HSE06 run on hexagonal lanthanum oxide, Cu_i defect (remark: a lower state may be missing; less sure for a partly filled d or f shell; r2SCAN misplaces the host's 4f levels; the host's gap may be too narrow; this method missed its lab check) finished: (3+/2+) defect level above the top of the valence band = 0.85 eV, (3+/2+) defect level below the bottom of the conduction band = 4.42 eV, (2+/+) defect level above the top of the valence band = 1.33 eV, (2+/+) defect level below the bottom of the conduction band = 3.94 eV, (+/-) defect level above the top of the valence band = 4.14 eV, (+/-) defect level below the bottom of the conduction band = 1.14 eV
HSE06 run on N on O's site in amorphous InGaZnO4 of low density (5.53 g/cm³), at an O site originally bonded to Ga at 1.86 Å, Zn at 1.96 Å, In at 2.11 Å (remark: a learned potential made the glass; not checked against measurements, and a related check on crystals missed; one site in one model) finished: (+/-) defect level above the top of the valence band = 1.80 eV
dielectric-dependent range-separated hybrid r2SCAN run on Pb-for-S substitution in a freestanding 2H-phase MoS2 monolayer (remark: such values missed their lab check) finished: (0/-) defect level above the top of the valence band = 2.02 eV, (0/-) defect level below the bottom of the conduction band = 0.73 eV, (0/-1) transition level referenced to vacuum = -4.63 eV, (-/2-) defect level above the top of the valence band = 2.96 eV, (-/2-) defect level below the bottom of the conduction band = -0.21 eV, (-1/-2) transition level referenced to vacuum = -3.70 eV
DD-RSH-CAM run on baddeleyite-type hafnium oxide, P_i defect (remark: a lower state may be missing; this method missed its lab check) finished: (3+/+) defect level above the top of the valence band = 4.44 eV, (3+/+) defect level below the bottom of the conduction band = 2.34 eV, (+/-) defect level above the top of the valence band = 4.94 eV, (+/-) defect level below the bottom of the conduction band = 1.84 eV, (-/3-) defect level above the top of the valence band = 5.22 eV, (-/3-) defect level below the bottom of the conduction band = 1.56 eV
r2SCAN with HSE06 band edges run on zinc-blende boron arsenide, Sb_B defect (remark: an unsure finite-size correction) finished: (2+/+) defect level above the top of the valence band = 0.94 eV, (2+/+) defect level below the bottom of the conduction band = 0.88 eV
r2SCAN with HSE06 band edges run on HfZrO4 (Cmmm), C on O's site, on the 4g site with 1 Hf + 2 Zr neighbours at a mean 2.10 Å (remark: the host's gap may be too narrow) finished: (4+/3+) defect level above the top of the valence band = 2.61 eV, (4+/3+) defect level below the bottom of the conduction band = 2.69 eV, (3+/-) defect level above the top of the valence band = 2.72 eV, (3+/-) defect level below the bottom of the conduction band = 2.58 eV, (-/2-) defect level above the top of the valence band = 3.08 eV, (-/2-) defect level below the bottom of the conduction band = 2.22 eV
r2SCAN run on gallium nitride, Pb_Ga defect, energetically preferred configuration in each charge state (remark: not checked against measurements) finished: (+/0) defect level above the top of the valence band = 1.93 eV, pressure coefficient of the (+1/0) transition level relative to the valence band maximum = 21 meV/GPa, ∂(E_CBM − ε(+1/0))/∂P = 15 meV/GPa
HISS run on α-alumina (R-3c, #167), Fe_Al defect, overall spin moment 2 μB when the defect charge is +1, 3 μB when it is 0, metastable arrangement when it is 0 (remark: a lower electronic state was found; this method missed its lab check) finished: (+/0) defect level above the top of the valence band = 2.21 eV, (+/0) defect level below the bottom of the conduction band = 7.24 eV
DD-RSH-CAM run on α-Si3N4 (P31c), Y on Si's site, on the 6c site with 4 N neighbours at a mean 1.74 Å (remark: this method missed its lab check) finished: (0/-) defect level above the top of the valence band = 2.08 eV, (0/-) defect level below the bottom of the conduction band = 5.17 eV
rev-vdW-DF2 run on an adatom of B on free-standing monolayer h-BN (remark: such values missed their lab check) finished: (+/0) defect level above the top of the valence band = 1.26 eV, (+1/0) transition level referenced to vacuum = -4.71 eV, (0/-) defect level above the top of the valence band = 3.42 eV, (0/-1) transition level referenced to vacuum = -2.55 eV
HSE06 run on bromellite (beryllium oxide), Ge_Be defect (remark: the host's gap may be too narrow) finished: (2+/0) defect level above the top of the valence band = 5.04 eV, (2+/0) defect level below the bottom of the conduction band = 4.53 eV, (0/-) defect level above the top of the valence band = 7.35 eV, (0/-) defect level below the bottom of the conduction band = 2.21 eV, (-/2-) defect level above the top of the valence band = 7.66 eV, (-/2-) defect level below the bottom of the conduction band = 1.91 eV
r2SCAN run on gallium arsenide, Pt_Ga defect, total magnetic moment 2 μB for q = +1 and 3 μB for q = 0 (remark: the spin is unsure; this method missed its lab check) finished: (+/0) defect level above the top of the valence band = 0.15 eV, (+/0) defect level below the bottom of the conduction band = 0.81 eV
r2SCAN+rVV10 run on adatom of Se on free-standing monolayer WSe2 (2H) under 2% biaxial compression (remark: such values missed their lab check) finished: (0/-) defect level above the top of the valence band = 1.88 eV, (0/-) defect level below the bottom of the conduction band = -0.11 eV, (0/-1) transition level referenced to vacuum = -3.39 eV
r2SCAN+rVV10 run on yttrium adatom on a free-standing trigonal-prismatic (2H) MoTe2 monolayer (remark: such values missed their lab check) finished: (0/-) defect level above the top of the valence band = 1.36 eV, (0/-) defect level below the bottom of the conduction band = -0.19 eV, (0/-1) transition level referenced to vacuum = -3.71 eV
HSE06 run on monoclinic zirconia, Hg_Zr defect, overall spin moment 0 μB when the defect charge is 0, 1 μB when it is -1, metastable arrangement when it is 0 (remark: one charge is never the lowest (negative U)) finished: (0/-) defect level above the top of the valence band = 0.93 eV, (0/-) defect level below the bottom of the conduction band = 4.36 eV
rev-vdW-DF2 run on F adatom on freestanding monolayer 1T-ZrS2 (remark: depends on the cell's size; the same atoms are lower as another defect; one charge is never the lowest in HSE06 (negative U); such values missed their lab check) finished: (+/0) defect level above the top of the valence band = -0.41 eV, (+/0) defect level below the bottom of the conduction band = 1.55 eV, (+1/0) transition level referenced to vacuum = -7.01 eV
G₀W₀@r2SCAN + r2SCAN relaxation energies run on sinoite (disilicon dinitride oxide), Pb_Si defect (remark: spin-orbit coupling matters here, and is left out; the host's gap may be too narrow; a doubtful quasiparticle; not converged with the cell's size; not checked against measurements) finished: (0/2-) defect level above the top of the valence band = 4.12 eV
r2SCAN with HSE06 band edges run on diamond (carbon), N_i defect (remark: a lower state may be missing; the host's gap may be too narrow) finished: (+/0) defect level above the top of the valence band = 0.77 eV, (+/0) defect level below the bottom of the conduction band = 4.53 eV, (0/-) defect level above the top of the valence band = 4.04 eV, (0/-) defect level below the bottom of the conduction band = 1.26 eV
HSE06 run on tetragonal rutile tin dioxide, N_i defect (remark: a lower state may be missing; the host's gap may be too narrow; this method missed its lab check) finished: (3+/2+) defect level above the top of the valence band = 1.06 eV, (3+/2+) defect level below the bottom of the conduction band = 1.80 eV
r2SCAN with HSE06 band edges run on ferroelectric LiNbO3 (R3c), La on Nb's site (remark: less sure for a partly filled d or f shell; the host's gap is unsure) finished: (2+/2-) defect level above the top of the valence band = 1.56 eV, (2+/2-) defect level below the bottom of the conduction band = 3.47 eV
HISS run on silicon, H_i–Fe_i pair, overall spin moment 2 μB when the defect charge is +1, 3 μB when it is 0, metastable arrangement when it is +1 (remark: this method missed its lab check) finished: (+/0) defect level above the top of the valence band = 0.38 eV, (+/0) defect level below the bottom of the conduction band = 1.04 eV
r2SCAN run on interstitial Al atom in phosphosilicate glass with P/Si ratio 1/8, mean of per-cell minimum-energy sites (remark: not checked against measurements; the glass is a bond-switching model) finished: (3+/+) defect level above the top of the valence band = 0.83 eV
HSE06 run on alpha-quartz germanium dioxide (P3121, #152), H_i–Va_O pair, energetically preferred configuration in each charge state (remark: not checked against measurements) finished: (+/-) defect level above the top of the valence band = 4.70 eV, pressure coefficient of the (+1/-1) transition level relative to the valence band maximum = -3 meV/GPa, ∂(E_CBM − ε(+1/-1))/∂P = 59 meV/GPa
G₀W₀@r2SCAN + r2SCAN relaxation energies run on ordered Ga0.125Al0.875N (Cm, #8), Sb_Ga defect, ordered alloy (remark: the host's gap may be too narrow; not converged with the cell's size; not checked against measurements) finished: (0/-) defect level above the top of the valence band = 5.04 eV